Relaxed structures from a DFT study of Hf at the Σ5 (210)[001] symmetric tilt grain boundary in bcc Mo

They can include metastable forms and reference structures, such as a clean host or a free molecule. Learned potentials proposed many of the starting structures, and made any amorphous part.

A periodic cell (HfMo145), relaxed in r2SCAN with the first 21 atoms held:
146
Lattice="12.6031 0 0 0 7.0453 0 0 0 26.1918" pbc="T T T"
Mo 9.452 1.679 0
Mo 4.401 1.765 0.131
Mo 6.965 1.769 0.29
Mo 2.405 4.184 1.033
Mo 5.536 4.225 1.046
Mo 8.645 4.182 1.039
Mo 11.814 4.15 1.012
Mo 0.781 6.439 1.406
Mo 10.29 6.401 1.434
Mo 7.126 6.347 1.508
Mo 3.927 6.376 1.476
Mo 11.779 6.347 24.684
Mo 2.375 6.376 24.716
Mo 5.52 6.439 24.786
Mo 8.614 6.401 24.758
Mo 0.765 4.225 25.146
Mo 3.897 4.184 25.158
Mo 7.091 4.15 25.18
Mo 10.26 4.182 25.152
Mo 11.94 1.769 25.902
Mo 1.901 1.765 26.061
Mo 11.822 1.419 2.272
Mo 2.431 1.407 2.364
Mo 5.534 1.387 2.482
Mo 8.665 1.393 2.451
Mo 0.815 3.526 3.027
Mo 10.244 3.525 3.041
Mo 3.979 3.534 3.067
Mo 7.098 3.528 3.089
Mo 2.383 5.664 3.693
Mo 5.535 5.655 3.739
Mo 8.686 5.654 3.721
Mo 11.838 5.667 3.659
Mo 0.804 0.694 4.398
Mo 3.953 0.697 4.448
Mo 10.267 0.69 4.425
Mo 7.109 0.695 4.465
Mo 2.381 2.831 5.128
Mo 11.833 2.83 5.103
Mo 5.533 2.835 5.194
Mo 8.682 2.829 5.172
Mo 0.808 4.938 5.806
Mo 3.961 4.939 5.841
Mo 10.258 4.931 5.821
Mo 7.11 4.942 5.862
Mo 2.383 0.001 6.525
Mo 11.832 7.045 6.502
Mo 5.534 7.042 6.575
Mo 8.686 7.041 6.557
Mo 0.806 2.105 7.223
Mo 3.959 2.109 7.271
Mo 7.108 2.114 7.276
Mo 10.256 2.103 7.253
Mo 2.384 4.213 7.912
Mo 11.835 4.211 7.893
Mo 5.538 4.219 7.974
Mo 8.683 4.217 7.952
Mo 10.259 6.348 8.641
Mo 0.806 6.355 8.62
Mo 3.962 6.354 8.66
Mo 7.108 6.359 8.704
Mo 11.841 1.387 9.346
Mo 2.37 1.387 9.363
Mo 5.516 1.39 9.404
Mo 8.698 1.392 9.381
Mo 0.795 3.52 9.997
Mo 3.931 3.521 10.041
Mo 10.285 3.515 10.021
Mo 7.114 3.509 10.073
Mo 2.356 5.65 10.63
Mo 11.847 5.656 10.613
Mo 8.78 5.601 10.724
Mo 5.45 5.584 10.784
Mo 0.823 0.709 11.591
Mo 10.24 0.668 11.62
Mo 3.977 0.657 11.65
Hf 7.089 0.586 11.81
Mo 11.851 2.825 12.05
Mo 2.34 2.867 12.057
Mo 5.479 2.943 12.103
Mo 8.748 2.903 12.083
Mo 0.705 5.28 12.795
Mo 10.779 5.292 13
Mo 3.184 5.379 13.083
Mo 8.287 5.228 13.265
Mo 5.666 5.269 13.374
Mo 0.787 2.906 14.114
Mo 3.948 2.88 14.148
Mo 10.213 2.865 14.149
Mo 7.068 2.821 14.152
Mo 2.305 0.643 14.529
Mo 11.836 0.615 14.51
Mo 5.451 0.719 14.633
Mo 8.698 0.697 14.62
Mo 0.775 5.628 15.37
Mo 10.182 5.647 15.487
Mo 3.933 5.66 15.549
Mo 7.067 5.686 15.575
Mo 2.356 3.527 16.146
Mo 11.789 3.525 16.137
Mo 5.507 3.535 16.194
Mo 8.624 3.529 16.181
Mo 0.764 1.383 16.765
Mo 3.919 1.401 16.826
Mo 10.216 1.39 16.806
Mo 7.068 1.404 16.855
Mo 2.335 6.362 17.524
Mo 11.799 6.358 17.508
Mo 5.495 6.358 17.569
Mo 8.646 6.356 17.557
Mo 0.769 4.222 18.213
Mo 10.22 4.22 18.243
Mo 3.92 4.222 18.272
Mo 7.069 4.22 18.299
Mo 2.342 2.118 18.926
Mo 11.794 2.115 18.916
Mo 5.492 2.112 18.965
Mo 8.643 2.111 18.953
Mo 0.768 0.006 19.61
Mo 10.218 0.004 19.636
Mo 3.917 0.007 19.661
Mo 7.068 0.005 19.69
Mo 2.344 4.948 20.35
Mo 11.797 4.946 20.334
Mo 5.495 4.941 20.386
Mo 8.646 4.941 20.374
Mo 0.767 2.839 20.998
Mo 10.219 2.836 21.025
Mo 3.916 2.837 21.057
Mo 7.066 2.835 21.088
Mo 2.348 0.7 21.747
Mo 11.796 0.698 21.729
Mo 5.495 0.698 21.792
Mo 8.634 0.695 21.774
Mo 0.77 5.657 22.449
Mo 3.92 5.666 22.495
Mo 7.067 5.67 22.533
Mo 10.22 5.659 22.472
Mo 2.326 3.537 23.124
Mo 11.811 3.53 23.104
Mo 5.488 3.528 23.167
Mo 8.662 3.53 23.152
Mo 0.766 1.387 23.71
Mo 10.24 1.397 23.742
Mo 3.868 1.409 23.823
Mo 7.079 1.422 23.919

A periodic cell (HfMo145), relaxed in r2SCAN with the first 21 atoms held:
146
Lattice="12.6031 0 0 0 7.0453 0 0 0 26.1918" pbc="T T T"
Mo 9.452 1.679 0
Mo 4.401 1.765 0.131
Mo 6.965 1.769 0.29
Mo 2.405 4.184 1.033
Mo 5.536 4.225 1.046
Mo 8.645 4.182 1.039
Mo 11.814 4.15 1.012
Mo 0.781 6.439 1.406
Mo 10.29 6.401 1.434
Mo 7.126 6.347 1.508
Mo 3.927 6.376 1.476
Mo 11.779 6.347 24.684
Mo 2.375 6.376 24.716
Mo 5.52 6.439 24.786
Mo 8.614 6.401 24.758
Mo 0.765 4.225 25.146
Mo 3.897 4.184 25.158
Mo 7.091 4.15 25.18
Mo 10.26 4.182 25.152
Mo 11.94 1.769 25.902
Mo 1.901 1.765 26.061
Mo 11.82 1.417 2.275
Mo 2.43 1.406 2.367
Mo 8.665 1.39 2.448
Mo 5.533 1.383 2.478
Mo 0.815 3.523 3.026
Mo 10.243 3.524 3.039
Mo 3.978 3.531 3.067
Mo 7.096 3.525 3.088
Mo 2.381 5.66 3.694
Mo 5.531 5.654 3.739
Mo 8.684 5.652 3.719
Mo 11.838 5.662 3.659
Mo 0.803 0.688 4.401
Mo 3.95 0.693 4.45
Mo 10.267 0.688 4.423
Mo 7.106 0.692 4.462
Mo 2.379 2.825 5.135
Mo 11.833 2.823 5.107
Mo 5.53 2.834 5.189
Mo 8.681 2.828 5.163
Mo 0.806 4.929 5.811
Mo 3.955 4.935 5.842
Mo 10.258 4.928 5.818
Mo 7.106 4.941 5.857
Mo 2.379 7.035 6.525
Mo 11.833 7.035 6.501
Mo 5.529 7.043 6.579
Mo 8.683 7.041 6.555
Mo 0.803 2.094 7.226
Mo 10.259 2.099 7.25
Mo 3.948 2.104 7.272
Mo 7.104 2.111 7.274
Mo 2.376 4.203 7.915
Mo 8.683 4.212 7.944
Mo 11.835 4.202 7.887
Mo 5.53 4.214 7.977
Mo 0.802 6.343 8.638
Mo 10.243 6.348 8.635
Mo 3.968 6.35 8.661
Mo 7.103 6.356 8.682
Mo 11.808 1.387 9.332
Mo 2.397 1.384 9.354
Mo 5.539 1.376 9.425
Mo 8.665 1.384 9.388
Mo 0.789 3.467 10.021
Mo 3.943 3.515 10.045
Mo 10.265 3.515 10.018
Mo 7.109 3.527 10.051
Mo 2.393 5.595 10.621
Mo 11.801 5.606 10.584
Mo 8.716 5.642 10.714
Mo 5.529 5.625 10.816
Mo 10.206 0.696 11.615
Mo 7.076 0.627 11.688
Mo 3.992 0.663 11.655
Hf 0.804 0.615 11.766
Mo 2.394 2.892 12.082
Mo 5.523 2.914 12.083
Mo 8.685 2.902 12.065
Mo 11.773 2.862 12.073
Mo 0.672 5.098 12.815
Mo 10.714 5.377 12.962
Mo 3.159 5.419 13.085
Mo 8.22 5.328 13.23
Mo 5.644 5.303 13.378
Mo 0.789 2.855 14.122
Mo 3.973 2.891 14.146
Mo 7.072 2.852 14.146
Mo 10.186 2.906 14.139
Mo 11.797 0.649 14.567
Mo 2.36 0.685 14.6
Mo 5.5 0.716 14.6
Mo 8.675 0.693 14.568
Mo 0.79 5.65 15.371
Mo 10.178 5.656 15.479
Mo 3.945 5.667 15.553
Mo 7.074 5.675 15.583
Mo 2.365 3.542 16.15
Mo 11.791 3.542 16.136
Mo 5.51 3.535 16.192
Mo 8.628 3.53 16.175
Mo 0.769 1.395 16.788
Mo 3.921 1.406 16.831
Mo 7.072 1.407 16.845
Mo 10.225 1.401 16.803
Mo 2.339 6.367 17.533
Mo 11.802 6.365 17.513
Mo 5.498 6.364 17.569
Mo 8.654 6.363 17.55
Mo 0.772 4.231 18.21
Mo 10.225 4.228 18.243
Mo 3.923 4.227 18.275
Mo 7.074 4.222 18.3
Mo 2.346 2.123 18.93
Mo 8.646 2.115 18.948
Mo 11.796 2.123 18.917
Mo 5.497 2.115 18.965
Mo 0.771 0.01 19.615
Mo 10.221 0.01 19.635
Mo 3.92 0.012 19.665
Mo 7.072 0.01 19.688
Mo 11.799 4.951 20.335
Mo 5.498 4.944 20.387
Mo 8.648 4.945 20.372
Mo 2.347 4.952 20.352
Mo 0.768 2.845 21.001
Mo 10.22 2.841 21.024
Mo 3.919 2.84 21.058
Mo 7.069 2.838 21.086
Mo 2.35 0.703 21.749
Mo 11.797 0.701 21.729
Mo 5.498 0.701 21.793
Mo 8.636 0.698 21.773
Mo 0.771 5.661 22.453
Mo 3.922 5.668 22.497
Mo 7.069 5.672 22.532
Mo 10.221 5.662 22.472
Mo 2.327 3.539 23.125
Mo 11.812 3.533 23.104
Mo 5.49 3.529 23.167
Mo 8.663 3.532 23.151
Mo 0.766 1.389 23.712
Mo 10.241 1.399 23.741
Mo 3.868 1.41 23.823
Mo 7.081 1.423 23.916

A periodic cell (HfMo145), relaxed in r2SCAN with the first 21 atoms held:
146
Lattice="12.6031 0 0 0 7.0453 0 0 0 26.1918" pbc="T T T"
Mo 9.452 1.679 0
Mo 4.401 1.765 0.131
Mo 6.965 1.769 0.29
Mo 2.405 4.184 1.033
Mo 5.536 4.225 1.046
Mo 8.645 4.182 1.039
Mo 11.814 4.15 1.012
Mo 0.781 6.439 1.406
Mo 10.29 6.401 1.434
Mo 7.126 6.347 1.508
Mo 3.927 6.376 1.476
Mo 11.779 6.347 24.684
Mo 2.375 6.376 24.716
Mo 5.52 6.439 24.786
Mo 8.614 6.401 24.758
Mo 0.765 4.225 25.146
Mo 3.897 4.184 25.158
Mo 7.091 4.15 25.18
Mo 10.26 4.182 25.152
Mo 11.94 1.769 25.902
Mo 1.901 1.765 26.061
Mo 11.819 1.418 2.271
Mo 2.426 1.409 2.37
Mo 8.662 1.392 2.446
Mo 5.528 1.387 2.481
Mo 0.812 3.528 3.029
Mo 10.242 3.526 3.039
Mo 3.973 3.537 3.072
Mo 7.092 3.526 3.085
Mo 2.377 5.665 3.7
Mo 5.524 5.656 3.74
Mo 8.68 5.655 3.713
Mo 11.835 5.667 3.659
Mo 0.801 0.696 4.407
Mo 3.944 0.697 4.45
Mo 10.264 0.689 4.416
Mo 7.099 0.696 4.463
Mo 2.374 2.831 5.145
Mo 11.829 2.828 5.102
Mo 5.519 2.836 5.194
Mo 8.675 2.832 5.156
Mo 0.802 4.933 5.812
Mo 10.252 4.937 5.814
Mo 3.944 4.943 5.852
Mo 7.094 4.941 5.853
Mo 8.672 0 6.54
Mo 2.37 7.043 6.54
Mo 11.831 7.044 6.503
Mo 5.512 7.044 6.577
Mo 0.8 2.104 7.244
Mo 10.249 2.104 7.23
Mo 3.94 2.115 7.269
Mo 7.089 2.11 7.279
Mo 2.371 4.218 7.939
Mo 8.67 4.215 7.925
Mo 11.825 4.209 7.892
Mo 5.513 4.221 7.975
Mo 0.793 6.349 8.633
Mo 10.244 6.356 8.626
Mo 3.941 6.359 8.699
Mo 7.087 6.356 8.667
Mo 11.811 1.386 9.346
Mo 2.349 1.388 9.371
Mo 5.529 1.394 9.406
Mo 8.676 1.389 9.371
Mo 0.759 3.515 10.014
Mo 7.112 3.524 10.048
Mo 10.248 3.521 10.002
Mo 3.929 3.509 10.067
Mo 8.693 5.652 10.64
Mo 11.806 5.654 10.607
Mo 2.269 5.601 10.717
Mo 5.596 5.587 10.786
Mo 0.803 0.675 11.614
Mo 10.222 0.707 11.599
Mo 7.066 0.657 11.656
Hf 3.955 0.588 11.807
Mo 11.792 2.83 12.051
Mo 2.289 2.902 12.075
Mo 5.556 2.95 12.106
Mo 8.7 2.862 12.062
Mo 10.348 5.278 12.803
Mo 0.276 5.306 12.987
Mo 7.867 5.367 13.092
Mo 2.763 5.227 13.253
Mo 5.38 5.275 13.38
Mo 3.962 2.825 14.15
Mo 0.814 2.873 14.141
Mo 10.239 2.904 14.118
Mo 7.08 2.876 14.153
Mo 8.718 0.645 14.537
Mo 11.791 0.615 14.509
Mo 2.323 0.7 14.611
Mo 5.572 0.721 14.637
Mo 10.242 5.628 15.377
Mo 0.84 5.651 15.479
Mo 3.957 5.688 15.571
Mo 7.091 5.659 15.555
Mo 11.829 3.527 16.135
Mo 2.392 3.532 16.172
Mo 5.51 3.537 16.196
Mo 8.66 3.524 16.156
Mo 0.795 1.394 16.796
Mo 3.947 1.407 16.848
Mo 7.097 1.398 16.834
Mo 10.247 1.382 16.772
Mo 2.367 6.36 17.546
Mo 8.679 6.359 17.534
Mo 11.817 6.359 17.507
Mo 5.524 6.359 17.57
Mo 0.793 4.222 18.234
Mo 10.244 4.222 18.221
Mo 3.948 4.223 18.289
Mo 7.097 4.221 18.283
Mo 2.365 2.114 18.941
Mo 8.665 2.115 18.938
Mo 11.812 2.117 18.914
Mo 5.52 2.113 18.967
Mo 0.784 0.007 19.625
Mo 10.235 0.005 19.62
Mo 3.944 0.007 19.674
Mo 7.095 0.007 19.679
Mo 11.809 4.947 20.334
Mo 2.362 4.947 20.36
Mo 5.519 4.941 20.387
Mo 8.664 4.942 20.363
Mo 0.779 2.839 21.008
Mo 10.231 2.838 21.015
Mo 3.935 2.837 21.065
Mo 7.086 2.835 21.08
Mo 11.804 0.699 21.729
Mo 2.363 0.698 21.755
Mo 5.512 0.698 21.793
Mo 8.65 0.698 21.765
Mo 0.78 5.657 22.455
Mo 3.935 5.665 22.503
Mo 7.083 5.672 22.527
Mo 10.23 5.659 22.465
Mo 2.334 3.535 23.13
Mo 8.671 3.532 23.146
Mo 11.817 3.53 23.104
Mo 5.499 3.528 23.166
Mo 0.772 1.387 23.713
Mo 10.245 1.397 23.738
Mo 3.877 1.407 23.827
Mo 7.09 1.423 23.915

A periodic cell (HfMo145), relaxed in r2SCAN with the first 21 atoms held:
146
Lattice="12.6031 0 0 0 7.0453 0 0 0 26.1918" pbc="T T T"
Mo 9.452 1.679 0
Mo 4.401 1.765 0.131
Mo 6.965 1.769 0.29
Mo 2.405 4.184 1.033
Mo 5.536 4.225 1.046
Mo 8.645 4.182 1.039
Mo 11.814 4.15 1.012
Mo 0.781 6.439 1.406
Mo 10.29 6.401 1.434
Mo 7.126 6.347 1.508
Mo 3.927 6.376 1.476
Mo 11.779 6.347 24.684
Mo 2.375 6.376 24.716
Mo 5.52 6.439 24.786
Mo 8.614 6.401 24.758
Mo 0.765 4.225 25.146
Mo 3.897 4.184 25.158
Mo 7.091 4.15 25.18
Mo 10.26 4.182 25.152
Mo 11.94 1.769 25.902
Mo 1.901 1.765 26.061
Mo 11.821 1.417 2.274
Mo 2.428 1.406 2.366
Mo 8.663 1.39 2.45
Mo 5.529 1.383 2.478
Mo 0.814 3.525 3.027
Mo 10.242 3.522 3.039
Mo 3.975 3.534 3.07
Mo 7.093 3.524 3.086
Mo 8.681 5.649 3.715
Mo 2.379 5.664 3.697
Mo 5.528 5.654 3.74
Mo 11.834 5.662 3.658
Mo 0.8 0.691 4.405
Mo 3.946 0.695 4.447
Mo 10.265 0.683 4.42
Mo 7.102 0.693 4.465
Mo 2.376 2.829 5.136
Mo 11.829 2.822 5.106
Mo 5.523 2.834 5.189
Mo 8.677 2.824 5.163
Mo 0.802 4.928 5.809
Mo 3.949 4.942 5.846
Mo 10.254 4.927 5.82
Mo 7.1 4.936 5.854
Mo 2.374 7.042 6.537
Mo 8.677 7.033 6.543
Mo 11.831 7.034 6.5
Mo 5.52 7.043 6.581
Mo 0.796 2.099 7.24
Mo 10.252 2.092 7.236
Mo 3.944 2.111 7.266
Mo 7.1 2.105 7.282
Mo 2.373 4.213 7.929
Mo 8.679 4.202 7.931
Mo 11.825 4.199 7.884
Mo 5.524 4.213 7.979
Mo 0.807 6.346 8.626
Mo 10.248 6.342 8.646
Mo 3.948 6.355 8.675
Mo 7.081 6.352 8.669
Mo 11.842 1.384 9.332
Mo 2.382 1.383 9.376
Mo 5.507 1.375 9.43
Mo 8.649 1.383 9.365
Mo 0.779 3.513 10.009
Mo 3.933 3.524 10.044
Mo 10.255 3.464 10.028
Mo 7.098 3.518 10.054
Mo 8.656 5.591 10.638
Mo 11.85 5.604 10.579
Mo 2.334 5.643 10.696
Mo 5.511 5.623 10.823
Mo 0.833 0.703 11.606
Mo 3.967 0.63 11.68
Mo 7.05 0.654 11.666
Hf 10.238 0.603 11.781
Mo 2.351 2.906 12.057
Mo 5.51 2.916 12.085
Mo 8.647 2.883 12.088
Mo 11.871 2.856 12.069
Mo 10.412 5.079 12.832
Mo 0.374 5.384 12.933
Mo 7.925 5.392 13.108
Mo 2.861 5.342 13.207
Mo 5.427 5.303 13.388
Mo 10.217 2.843 14.131
Mo 0.835 2.915 14.129
Mo 3.955 2.859 14.142
Mo 7.05 2.881 14.152
Mo 11.829 0.646 14.564
Mo 2.34 0.697 14.556
Mo 5.512 0.716 14.604
Mo 8.652 0.69 14.616
Mo 10.21 5.655 15.381
Mo 0.838 5.66 15.463
Mo 3.944 5.677 15.576
Mo 7.072 5.67 15.562
Mo 11.816 3.548 16.13
Mo 2.381 3.535 16.164
Mo 5.502 3.536 16.194
Mo 8.642 3.539 16.162
Mo 0.777 1.406 16.79
Mo 3.935 1.41 16.837
Mo 7.087 1.406 16.841
Mo 10.235 1.395 16.799
Mo 2.352 6.369 17.537
Mo 8.669 6.364 17.544
Mo 11.808 6.367 17.511
Mo 5.513 6.365 17.571
Mo 0.781 4.23 18.231
Mo 10.235 4.233 18.218
Mo 3.937 4.227 18.289
Mo 7.089 4.226 18.288
Mo 2.356 2.12 18.935
Mo 8.656 2.121 18.943
Mo 11.805 2.126 18.915
Mo 5.509 2.116 18.967
Mo 0.776 0.014 19.621
Mo 10.226 0.01 19.626
Mo 3.933 0.013 19.671
Mo 7.086 0.012 19.683
Mo 11.803 4.954 20.334
Mo 5.509 4.945 20.387
Mo 8.657 4.947 20.367
Mo 2.354 4.952 20.357
Mo 0.774 2.844 21.005
Mo 10.226 2.844 21.018
Mo 3.928 2.841 21.063
Mo 7.078 2.84 21.083
Mo 11.8 0.704 21.728
Mo 2.358 0.703 21.754
Mo 5.505 0.7 21.794
Mo 8.644 0.7 21.768
Mo 0.775 5.661 22.454
Mo 3.93 5.668 22.502
Mo 7.077 5.675 22.529
Mo 10.225 5.664 22.469
Mo 2.33 3.538 23.128
Mo 8.667 3.534 23.147
Mo 11.814 3.534 23.103
Mo 5.495 3.53 23.166
Mo 0.768 1.39 23.712
Mo 10.242 1.4 23.74
Mo 3.873 1.41 23.824
Mo 7.087 1.425 23.917

A periodic cell (HfMo145), relaxed in r2SCAN with the first 21 atoms held:
146
Lattice="12.6031 0 0 0 7.0453 0 0 0 26.1918" pbc="T T T"
Mo 9.452 1.679 0
Mo 4.401 1.765 0.131
Mo 6.965 1.769 0.29
Mo 2.405 4.184 1.033
Mo 5.536 4.225 1.046
Mo 8.645 4.182 1.039
Mo 11.814 4.15 1.012
Mo 0.781 6.439 1.406
Mo 10.29 6.401 1.434
Mo 7.126 6.347 1.508
Mo 3.927 6.376 1.476
Mo 11.779 6.347 24.684
Mo 2.375 6.376 24.716
Mo 5.52 6.439 24.786
Mo 8.614 6.401 24.758
Mo 0.765 4.225 25.146
Mo 3.897 4.184 25.158
Mo 7.091 4.15 25.18
Mo 10.26 4.182 25.152
Mo 11.94 1.769 25.902
Mo 1.901 1.765 26.061
Mo 11.822 1.419 2.275
Mo 2.43 1.41 2.373
Mo 5.534 1.385 2.48
Mo 8.664 1.395 2.455
Mo 0.816 3.526 3.025
Mo 10.244 3.526 3.038
Mo 3.978 3.534 3.068
Mo 7.096 3.527 3.087
Mo 2.383 5.664 3.698
Mo 5.533 5.656 3.743
Mo 8.685 5.654 3.721
Mo 11.838 5.668 3.664
Mo 0.804 0.694 4.401
Mo 3.951 0.697 4.443
Mo 10.268 0.689 4.42
Mo 7.107 0.696 4.461
Mo 2.383 2.836 5.146
Mo 11.833 2.831 5.107
Mo 5.53 2.841 5.191
Mo 8.678 2.836 5.176
Mo 0.808 4.937 5.812
Mo 3.956 4.947 5.835
Mo 7.107 4.947 5.849
Mo 10.258 4.936 5.821
Mo 2.375 0.003 6.527
Mo 8.689 0.002 6.549
Mo 11.834 0.005 6.509
Mo 5.529 0.006 6.592
Mo 0.797 2.105 7.231
Mo 3.931 2.13 7.247
Mo 10.266 2.103 7.243
Mo 7.127 2.13 7.258
Mo 2.379 4.231 7.931
Mo 11.834 4.216 7.896
Mo 5.531 4.217 7.993
Mo 8.684 4.232 7.953
Mo 0.797 6.352 8.632
Mo 10.262 6.352 8.644
Mo 3.93 6.323 8.654
Mo 7.135 6.322 8.666
Mo 2.368 1.393 9.37
Mo 8.69 1.39 9.386
Mo 11.83 1.392 9.354
Hf 5.53 1.381 9.486
Mo 0.779 3.52 10.012
Mo 10.277 3.516 10.024
Mo 3.914 3.557 10.087
Mo 7.139 3.559 10.1
Mo 11.83 5.658 10.612
Mo 2.344 5.645 10.67
Mo 8.727 5.641 10.712
Mo 5.532 5.639 10.856
Mo 0.823 0.696 11.598
Mo 10.229 0.679 11.62
Mo 3.966 0.586 11.773
Mo 7.094 0.569 11.782
Mo 11.828 2.815 12.059
Mo 2.325 2.858 12.067
Mo 8.72 2.853 12.075
Mo 5.513 2.954 12.107
Mo 0.574 5.279 12.842
Mo 10.605 5.271 12.927
Mo 3.055 5.325 13.146
Mo 8.113 5.28 13.202
Mo 5.564 5.293 13.421
Mo 3.959 2.849 14.148
Mo 0.799 2.89 14.12
Mo 10.206 2.866 14.136
Mo 7.061 2.826 14.153
Mo 11.813 0.601 14.509
Mo 2.316 0.654 14.547
Mo 5.491 0.708 14.622
Mo 8.68 0.661 14.568
Mo 0.8 5.632 15.398
Mo 10.174 5.634 15.447
Mo 3.936 5.657 15.574
Mo 7.069 5.658 15.589
Mo 11.795 3.523 16.13
Mo 2.365 3.519 16.15
Mo 5.502 3.521 16.2
Mo 8.627 3.51 16.169
Mo 0.766 1.383 16.772
Mo 3.919 1.394 16.835
Mo 7.073 1.391 16.848
Mo 10.222 1.38 16.795
Mo 8.656 6.35 17.548
Mo 2.335 6.356 17.532
Mo 11.798 6.353 17.502
Mo 5.497 6.352 17.576
Mo 0.77 4.217 18.216
Mo 10.223 4.214 18.233
Mo 3.922 4.214 18.283
Mo 7.074 4.209 18.299
Mo 2.344 2.111 18.929
Mo 8.646 2.105 18.947
Mo 11.795 2.111 18.912
Mo 5.496 2.105 18.969
Mo 0.767 0.002 19.613
Mo 10.22 0 19.631
Mo 3.919 0.002 19.668
Mo 7.074 -0.001 19.688
Mo 11.797 4.942 20.331
Mo 2.345 4.943 20.353
Mo 5.498 4.935 20.388
Mo 8.649 4.936 20.37
Mo 0.767 2.835 21.001
Mo 10.22 2.833 21.022
Mo 3.918 2.832 21.062
Mo 7.069 2.83 21.088
Mo 2.35 0.696 21.749
Mo 11.796 0.695 21.726
Mo 5.498 0.693 21.794
Mo 8.637 0.692 21.771
Mo 0.77 5.655 22.451
Mo 3.922 5.662 22.499
Mo 7.07 5.668 22.533
Mo 10.221 5.657 22.47
Mo 2.326 3.534 23.127
Mo 11.812 3.528 23.103
Mo 5.49 3.524 23.168
Mo 8.664 3.528 23.151
Mo 0.766 1.385 23.713
Mo 10.24 1.395 23.741
Mo 3.869 1.406 23.824
Mo 7.081 1.421 23.919

A periodic cell (HfMo145), relaxed in r2SCAN with the first 21 atoms held:
146
Lattice="12.6031 0 0 0 7.0453 0 0 0 26.1918" pbc="T T T"
Mo 9.452 1.679 0
Mo 4.401 1.765 0.131
Mo 6.965 1.769 0.29
Mo 2.405 4.184 1.033
Mo 5.536 4.225 1.046
Mo 8.645 4.182 1.039
Mo 11.814 4.15 1.012
Mo 0.781 6.439 1.406
Mo 10.29 6.401 1.434
Mo 7.126 6.347 1.508
Mo 3.927 6.376 1.476
Mo 11.779 6.347 24.684
Mo 2.375 6.376 24.716
Mo 5.52 6.439 24.786
Mo 8.614 6.401 24.758
Mo 0.765 4.225 25.146
Mo 3.897 4.184 25.158
Mo 7.091 4.15 25.18
Mo 10.26 4.182 25.152
Mo 11.94 1.769 25.902
Mo 1.901 1.765 26.061
Mo 11.814 1.423 2.286
Mo 2.423 1.407 2.364
Mo 5.53 1.391 2.485
Mo 8.66 1.393 2.451
Mo 0.807 3.526 3.024
Mo 10.238 3.529 3.045
Mo 3.972 3.534 3.062
Mo 7.094 3.528 3.088
Mo 2.372 5.665 3.695
Mo 5.527 5.656 3.737
Mo 8.68 5.658 3.728
Mo 11.827 5.668 3.668
Mo 0.792 0.695 4.401
Mo 3.941 0.694 4.439
Mo 10.258 0.694 4.422
Mo 7.103 0.696 4.462
Mo 2.368 2.833 5.128
Mo 11.818 2.836 5.124
Mo 5.526 2.841 5.194
Mo 8.675 2.838 5.175
Mo 0.79 4.938 5.811
Mo 3.947 4.943 5.838
Mo 7.101 4.947 5.849
Mo 10.248 4.943 5.818
Mo 2.362 0.006 6.526
Mo 11.821 0.006 6.508
Mo 5.516 0.005 6.56
Mo 8.676 0.004 6.583
Mo 0.794 2.106 7.231
Mo 10.265 2.129 7.236
Mo 3.932 2.107 7.254
Mo 7.073 2.13 7.257
Mo 2.362 4.217 7.906
Mo 11.817 4.233 7.918
Mo 5.517 4.233 7.966
Mo 8.67 4.216 7.983
Mo 10.264 6.323 8.642
Mo 0.79 6.354 8.632
Mo 7.061 6.322 8.669
Mo 3.934 6.356 8.655
Mo 2.357 1.393 9.363
Mo 5.501 1.389 9.396
Mo 11.819 1.396 9.361
Hf 8.66 1.382 9.479
Mo 0.798 3.522 10.011
Mo 3.906 3.517 10.033
Mo 7.051 3.559 10.1
Mo 10.274 3.557 10.08
Mo 2.355 5.657 10.617
Mo 5.458 5.637 10.73
Mo 11.837 5.652 10.659
Mo 8.664 5.64 10.845
Mo 0.76 0.701 11.594
Mo 3.957 0.678 11.632
Mo 7.086 0.565 11.777
Mo 10.215 0.593 11.766
Mo 2.348 2.821 12.061
Mo 5.463 2.859 12.077
Mo 11.852 2.853 12.068
Mo 8.671 2.957 12.105
Mo 0.954 5.277 12.825
Mo 3.518 5.286 12.957
Mo 11.075 5.32 13.126
Mo 6.008 5.287 13.23
Mo 8.571 5.296 13.412
Mo 10.208 2.85 14.149
Mo 0.774 2.892 14.12
Mo 3.967 2.871 14.139
Mo 7.106 2.827 14.151
Mo 2.351 0.606 14.514
Mo 11.853 0.648 14.539
Mo 5.487 0.67 14.576
Mo 8.678 0.706 14.616
Mo 0.775 5.629 15.385
Mo 3.992 5.639 15.47
Mo 7.093 5.66 15.594
Mo 10.227 5.654 15.565
Mo 2.37 3.524 16.136
Mo 11.8 3.519 16.146
Mo 5.533 3.511 16.176
Mo 8.653 3.522 16.196
Mo 0.791 1.381 16.769
Mo 3.937 1.384 16.807
Mo 7.084 1.393 16.848
Mo 10.241 1.393 16.826
Mo 2.364 6.354 17.51
Mo 11.828 6.357 17.523
Mo 5.504 6.351 17.557
Mo 8.662 6.354 17.57
Mo 0.79 4.218 18.213
Mo 3.937 4.216 18.25
Mo 7.083 4.211 18.302
Mo 10.239 4.214 18.269
Mo 2.361 2.114 18.919
Mo 11.813 2.11 18.924
Mo 5.505 2.106 18.954
Mo 8.655 2.105 18.962
Mo 0.791 0.003 19.612
Mo 3.932 0.002 19.649
Mo 7.074 0.001 19.69
Mo 10.234 0.001 19.651
Mo 2.361 4.943 20.344
Mo 11.814 4.944 20.34
Mo 5.504 4.935 20.381
Mo 8.656 4.938 20.378
Mo 0.781 2.838 21
Mo 3.927 2.833 21.049
Mo 10.229 2.833 21.036
Mo 7.074 2.831 21.088
Mo 2.36 0.699 21.742
Mo 11.806 0.695 21.733
Mo 5.502 0.695 21.788
Mo 8.642 0.691 21.778
Mo 0.781 5.657 22.452
Mo 3.928 5.666 22.491
Mo 7.074 5.668 22.533
Mo 10.228 5.656 22.478
Mo 2.333 3.537 23.121
Mo 11.819 3.528 23.107
Mo 5.493 3.527 23.164
Mo 8.667 3.526 23.155
Mo 0.773 1.387 23.712
Mo 10.245 1.396 23.744
Mo 3.874 1.407 23.823
Mo 7.083 1.421 23.919
